[DFT (r2SCAN)] KLiCdO₂ in C2/m, No. 12: formation energy from the elements = -1.5 eV atom⁻¹